According to r2SCAN, PtFe2Li (F-43m) has a bulk modulus B of 135 GPa.
According to r2SCAN, Al3Os4Fe (P4/mmm) has a bulk modulus B of 261 GPa.